Computed values

According to PBEsol ΔSCF on r2SCAN+rVV10 geometries, a surface Mo atom (bonded to H and 10 Mo, and to C and In of the adsorbate; 0.3 Å above the adsorbate-free surface's top heavy atom) beside the adsorbed product of the step InMe3 → InMe2* + Me* on adsorbate-free Mo(110) (areal coverage of 0.89 per square nanometer) (remark: its lab check passed, but had no case like this; the product may have lower forms) has a Mo 3d5/2 core-level binding energy relative to E$_{F}$ (calibrated against one experimental peak) of 227.97 eV and a Mo 3d5/2 relative binding energy (substrate line set to zero) of 0.07 eV.